Calculated properties

Task: estimate the r2SCAN result for GeRh3Zr4 [No. 6].
Answer: elastic constant (C11) 217 GPa, elastic constant (C12) 136 GPa, elastic constant (C13) 122 GPa, elastic constant (C22) 214 GPa, elastic constant (C23) 146 GPa and elastic constant (C33) 166 GPa

Q: What does r2SCAN give for rock-salt AgF [Fm-3m] (remark: elastically unstable)?
A: The elastic constant (C11) is 101 GPa, the elastic constant (C12) is 62.6 GPa and the elastic constant (C44) is -3.1 GPa.